Calculated properties

Calculations on the reaction CHNH* → HCN* + H* on Ru(10-15) with harmonic transition-state theory on RPBE//rev-vdW-DF2 yield a log10 of the forward rate constant in s⁻¹ (200 °C) of 2.9, a log10 of the forward rate constant in s⁻¹ (300 °C) of 4.7, a log10 of the forward rate constant in s⁻¹ (400 °C) of 6.0 and a log10 of the backward rate constant in s⁻¹ (300 °C, per site at unit coverages) of 0.4.